Simulation summary

* TiRhPtCu in Pmmm, at 1.5 GPa: r2SCAN+D3(BJ)-ATM DOS within ~0.2 eV of E_F 0.196 states/eV per atom, Fermi-surface average of v_F 4.278 10⁵ m/s
* V3Mn2Al in P4/mmm: DFT-HSE06 DOS within ~0.2 eV of E_F 0.514 states/eV per atom